First-principles data

Crystal	Method	Remark	Activation barrier relative to the adsorbed reactant [eV]
surface dissociation step Al(CH3)2Cl2* + * → Al(CH3)2Cl* + Cl* on Al/Sc-terminated Al3Sc(111)	optB88-vdW//rev-vdW-DF2	the same calculation in rev-vdW-DF2 missed its lab check	0.12
elementary step CCHCHCCHC* + * → CHCCHCHC* + C* on Ir(111)	rev-vdW-DF2	this method missed its lab check	1.29